DFT results

formula & theory & remark & result \\
\hline
amorphous Zn$_{0.5}$Ge$_{0.28}$W$_{0.17}$Al$_{0.05}$O$_{1.645}$ & r²SCAN+rVV10 & a learned potential made the glass & high-frequency relative permittivity (ε$_{∞}$) 3.50; ε$_{static}$ 10.9 \\
amorphous Y84Hf9Ti7 oxide & r²SCAN+rVV10 & a learned potential made the glass & mass per unit volume 5.523 g/cm³; Young modulus 123.583 GPa; average cation coordination number 6.262; avg. bond length 2.255 Å; ΔE$_{f}$ -3.799 eV/atom \\
amorphous C$_{0.62}$N$_{0.16}$Si$_{0.14}$H$_{0.08}$ (2.370 g/cm3) & r²SCAN+rVV10 & a learned potential made the glass & pressure 0.2 GPa \\
amorphous Y$_{0.93}$Hf$_{0.07}$O$_{1.535}$ & r²SCAN+rVV10 & a learned potential made the glass & ⟨Z*⟩ of Hf 4.80 e; ⟨Z*⟩ of O -2.46 e; ⟨Z*⟩ of Y 3.70 e \\